Q: What does SevenNet-l3i5 (machine-learned potential) give for Rh3Se2Si2 in #166?
A: The lowest q = 0 optical phonon frequency ν_opt (minus sign if imaginary) is -124.4 cm⁻¹.

Q: What does DFT (PBE) give for AlIn2N3 in #146?
A: The lowest q = 0 optical phonon frequency ν_opt (minus sign if imaginary) is 95.46 cm⁻¹.

Q: What does EAM (force field) give for Ni2Cu3 in C2/m?
A: The lowest q = 0 optical phonon frequency ν_opt (minus sign if imaginary) is 130.0 cm⁻¹.

Task: estimate the PET-OMAD-S (machine-learned potential) result for GaInSb2 in #156.
Answer: lowest q = 0 optical phonon frequency ν_opt (minus sign if imaginary) 33.92 cm⁻¹

Q: What does RPBE give for wurtzite AsIn?
A: The lowest q = 0 optical phonon frequency ν_opt (minus sign if imaginary) is 42.25 cm⁻¹.

Q: What does PET-OMat-S (machine-learned potential) give for W3MoGeSi7 in Imm2?
A: The lowest q = 0 optical phonon frequency ν_opt (minus sign if imaginary) is 145.9 cm⁻¹.

Q: What does GFN1-xTB (tight binding) give for Ge3Si in P3m1 (+2.25% shear strain between [0001] and [11-20])?
A: The lowest q = 0 optical phonon frequency ν_opt (minus sign if imaginary) is 54.35 cm⁻¹.

Q: What does DFT (PBEsol) give for Cd6SeTe5 in Cm?
A: The lowest q = 0 optical phonon frequency ν_opt (minus sign if imaginary) is 28.07 cm⁻¹.

Task: estimate the PET-OMAD-S (machine-learned potential) result for AgAuCd4Li2 in #160.
Answer: lowest q = 0 optical phonon frequency ν_opt (minus sign if imaginary) 46.60 cm⁻¹

Q: What does r2SCAN meta-GGA give for LaOS in #64 (ε_[100] = -0.75%, uniaxial)?
A: The lowest q = 0 optical phonon frequency ν_opt (minus sign if imaginary) is 108.1 cm⁻¹.

Task: estimate the SevenNet-l3i5+D3(BJ) (machine-learned potential) result for wurtzite AlAs in #186 (-1% (10-10) biaxial strain).
Answer: lowest q = 0 optical phonon frequency ν_opt (minus sign if imaginary) 69.83 cm⁻¹

Q: What does DFT (PBE) give for defect chalcopyrite Ga2HgS4 in #82?
A: The lowest q = 0 optical phonon frequency ν_opt (minus sign if imaginary) is 52.23 cm⁻¹, the mean clamped-ion dielectric constant is 6.681 and the long-wavelength refractive index n∞ averaged over polarisation directions is 2.585.
When it is measured, the refractive index is 2.589 (at 632.8 nm, in the basal plane, 298 K).

Q: What does rigid-ion Morse (force field) give for SnGeO4 in Cmmm (+1.5% shear strain between [100] and [001])?
A: The lowest q = 0 optical phonon frequency ν_opt (minus sign if imaginary) is 166.3 cm⁻¹.

Q: What does MACE-MPA-0 (machine-learned potential) give for CaO6PbSn2 in #38?
A: The lowest q = 0 optical phonon frequency ν_opt (minus sign if imaginary) is -28.46 cm⁻¹.

Q: What does MACE-MPA-0 (machine-learned potential) give for Pt2ZnAg in P4/mmm?
A: The lowest q = 0 optical phonon frequency ν_opt (minus sign if imaginary) is 87.42 cm⁻¹.

Q: What does DFT-LDA give for Br2Cr in #12 (at 3 GPa) (remark: not the ground state; doubtful: it relaxed to a cell whose proportions differ from the given one's by over 8%)?
A: The lowest q = 0 optical phonon frequency ν_opt (minus sign if imaginary) is 80.90 cm⁻¹.

Task: estimate the SevenNet-0 (machine-learned potential) result for HfO6Pb2Ti in #99.
Answer: lowest q = 0 optical phonon frequency ν_opt (minus sign if imaginary) -55.77 cm⁻¹

Task: estimate the PET-OMat-S (machine-learned potential) result for InBSb2 in R3m.
Answer: lowest q = 0 optical phonon frequency ν_opt (minus sign if imaginary) 36.04 cm⁻¹

Q: What does DFT (PBEsol) give for AgS3Ta in #161?
A: The lowest q = 0 optical phonon frequency ν_opt (minus sign if imaginary) is 51.66 cm⁻¹.

Q: What does SevenNet-l3i5 (machine-learned potential) give for CoFeGa2 in #4?
A: The lowest q = 0 optical phonon frequency ν_opt (minus sign if imaginary) is 63.95 cm⁻¹.

Task: estimate the PBE+D3(BJ) result for 1T-PtSe2 in #164 (ε_[0001] = +1%, uniaxial).
Answer: lowest q = 0 optical phonon frequency ν_opt (minus sign if imaginary) 160.8 cm⁻¹

Q: What does PBE+D3(BJ) give for 3R-MoS2 in #160 (+3.6% [11-20] uniaxial strain, lateral dimensions fixed)?
A: The lowest q = 0 optical phonon frequency ν_opt (minus sign if imaginary) is 277.9 cm⁻¹.

Task: estimate the SevenNet-0 (machine-learned potential) result for a sheet of Bi2S3 (+1.2% biaxial strain in its plane).
Answer: lowest q = 0 optical phonon frequency ν_opt (minus sign if imaginary) 28.83 cm⁻¹

Q: What does DFT-LDA give for AlO6ScY2 in #187?
A: The lowest q = 0 optical phonon frequency ν_opt (minus sign if imaginary) is 106.3 cm⁻¹.